We ran r2SCAN+rVV10 on amorphous Al2O3-B2O3 (molar ratio 71:29) (remark: a learned potential made the glass) and found that its harmonic phonon specific heat at 500 K is 1.07 kJ/(kg K) and its harmonic phonon specific heat at 600 K is 1.14 kJ/(kg K). When amorphous Sn24Ga22Te54 (at.%) is calculated with r2SCAN+rVV10 (remark: a learned potential made the glass), the harmonic phonon specific heat at 100 K is 0.180 kJ/(kg K), the harmonic phonon specific heat at 150 K is 0.200 kJ/(kg K), the harmonic phonon specific heat at 200 K is 0.209 kJ/(kg K), the harmonic phonon specific heat at 250 K is 0.213 kJ/(kg K), the harmonic phonon specific heat at 300 K is 0.215 kJ/(kg K) and the harmonic phonon specific heat at 400 K is 0.218 kJ/(kg K). We ran r2SCAN+rVV10 on amorphous B2O3–SiO2 (33.3 mol% B2O3, 66.7 mol% SiO2) (remark: a learned potential made the glass; the cells have voids) and found that its harmonic phonon specific heat at 500 K is 1.07 kJ/(kg K) and its harmonic phonon specific heat at 600 K is 1.16 kJ/(kg K). When amorphous In39Sn39Zn22 oxide is calculated with r2SCAN+rVV10 (remark: a learned potential made the glass), the harmonic phonon specific heat at 100 K is 0.170 kJ/(kg K), the harmonic phonon specific heat at 150 K is 0.248 kJ/(kg K), the harmonic phonon specific heat at 200 K is 0.308 kJ/(kg K), the harmonic phonon specific heat at 250 K is 0.352 kJ/(kg K), the harmonic phonon specific heat at 300 K is 0.384 kJ/(kg K) and the harmonic phonon specific heat at 400 K is 0.424 kJ/(kg K). When amorphous La2O3–Al2O3–HfO2 (50.4 mol% La2O3, 17.6 mol% Al2O3, 31.9 mol% HfO2) is calculated with r2SCAN+rVV10 (remark: a learned potential made the glass), the harmonic phonon specific heat at 100 K is 0.163 kJ/(kg K), the harmonic phonon specific heat at 150 K is 0.233 kJ/(kg K), the harmonic phonon specific heat at 200 K is 0.284 kJ/(kg K), the harmonic phonon specific heat at 250 K is 0.320 kJ/(kg K), the harmonic phonon specific heat at 300 K is 0.346 kJ/(kg K) and the harmonic phonon specific heat at 400 K is 0.379 kJ/(kg K). We ran r2SCAN on Fe57Nb13Co10B20 glass (at.%) (remark: a learned potential made the glass) and found that its harmonic phonon specific heat at 500 K is 0.450 kJ/(kg K) and its harmonic phonon specific heat at 600 K is 0.458 kJ/(kg K). We ran r2SCAN+rVV10 on amorphous Ta2O5–ZrO2 (39.9 mol% Ta2O5, 60.1 mol% ZrO2) (remark: a learned potential made the glass) and found that its harmonic phonon specific heat at 500 K is 0.404 kJ/(kg K) and its harmonic phonon specific heat at 600 K is 0.419 kJ/(kg K). When amorphous ZnO–GeO2–WO3 (56 mol% ZnO, 30 mol% GeO2, 14 mol% WO3) is calculated with r2SCAN+rVV10 (remark: a learned potential made the glass), the harmonic phonon specific heat at 100 K is 0.206 kJ/(kg K), the harmonic phonon specific heat at 150 K is 0.292 kJ/(kg K), the harmonic phonon specific heat at 200 K is 0.356 kJ/(kg K), the harmonic phonon specific heat at 250 K is 0.404 kJ/(kg K), the harmonic phonon specific heat at 300 K is 0.441 kJ/(kg K) and the harmonic phonon specific heat at 400 K is 0.491 kJ/(kg K). We ran r2SCAN+rVV10 on amorphous HfO2–TiO2–Ta2O5 (86.5 mol% HfO2, 9.4 mol% TiO2, 4.2 mol% Ta2O5) (remark: a learned potential made the glass) and found that its harmonic phonon specific heat at 500 K is 0.337 kJ/(kg K) and its harmonic phonon specific heat at 600 K is 0.349 kJ/(kg K). When amorphous Hf58Si27Al15 oxide is calculated with r2SCAN+rVV10 (remark: a learned potential made the glass), the harmonic phonon specific heat at 100 K is 0.137 kJ/(kg K), the harmonic phonon specific heat at 150 K is 0.208 kJ/(kg K), the harmonic phonon specific heat at 200 K is 0.266 kJ/(kg K), the harmonic phonon specific heat at 250 K is 0.312 kJ/(kg K), the harmonic phonon specific heat at 300 K is 0.348 kJ/(kg K) and the harmonic phonon specific heat at 400 K is 0.396 kJ/(kg K). When amorphous ZrO2–Al2O3 (96.9 mol% ZrO2, 3.1 mol% Al2O3) is calculated with r2SCAN+rVV10 (remark: a learned potential made the glass), the harmonic phonon specific heat at 100 K is 0.176 kJ/(kg K), the harmonic phonon specific heat at 150 K is 0.281 kJ/(kg K), the harmonic phonon specific heat at 200 K is 0.364 kJ/(kg K), the harmonic phonon specific heat at 250 K is 0.425 kJ/(kg K), the harmonic phonon specific heat at 300 K is 0.469 kJ/(kg K) and the harmonic phonon specific heat at 400 K is 0.524 kJ/(kg K). When amorphous Si59C41 (2.474 g/cc) is calculated with r2SCAN+rVV10 (remark: a learned potential made the glass), the harmonic phonon specific heat at 500 K is 0.972 kJ/(kg K) and the harmonic phonon specific heat at 600 K is 1.02 kJ/(kg K). When amorphous Ge60Bi34Si6 oxide is calculated with r2SCAN+rVV10 (remark: a learned potential made the glass), the harmonic phonon specific heat at 100 K is 0.168 kJ/(kg K), the harmonic phonon specific heat at 150 K is 0.235 kJ/(kg K), the harmonic phonon specific heat at 200 K is 0.286 kJ/(kg K), the harmonic phonon specific heat at 250 K is 0.325 kJ/(kg K), the harmonic phonon specific heat at 300 K is 0.356 kJ/(kg K) and the harmonic phonon specific heat at 400 K is 0.397 kJ/(kg K). We ran r2SCAN+rVV10 on amorphous ZrO2–TiO2–La2O3 (52.1 mol% ZrO2, 43.8 mol% TiO2, 4.2 mol% La2O3) (remark: a learned potential made the glass) and found that its harmonic phonon specific heat at 100 K is 0.193 kJ/(kg K), its harmonic phonon specific heat at 150 K is 0.307 kJ/(kg K), its harmonic phonon specific heat at 200 K is 0.397 kJ/(kg K), its harmonic phonon specific heat at 250 K is 0.463 kJ/(kg K), its harmonic phonon specific heat at 300 K is 0.511 kJ/(kg K) and its harmonic phonon specific heat at 400 K is 0.573 kJ/(kg K). When Ni75Cu17Si8 glass (at.%) is calculated with r2SCAN (remark: a learned potential made the glass; some cells are partly ordered), the harmonic phonon specific heat at 100 K is 0.236 kJ/(kg K), the harmonic phonon specific heat at 150 K is 0.319 kJ/(kg K), the harmonic phonon specific heat at 200 K is 0.362 kJ/(kg K), the harmonic phonon specific heat at 250 K is 0.386 kJ/(kg K), the harmonic phonon specific heat at 300 K is 0.400 kJ/(kg K) and the harmonic phonon specific heat at 400 K is 0.416 kJ/(kg K). When amorphous La57Zr43 oxide is calculated with r2SCAN+rVV10 (remark: a learned potential made the glass), the harmonic phonon specific heat at 100 K is 0.176 kJ/(kg K), the harmonic phonon specific heat at 150 K is 0.256 kJ/(kg K), the harmonic phonon specific heat at 200 K is 0.312 kJ/(kg K), the harmonic phonon specific heat at 250 K is 0.351 kJ/(kg K), the harmonic phonon specific heat at 300 K is 0.378 kJ/(kg K) and the harmonic phonon specific heat at 400 K is 0.410 kJ/(kg K).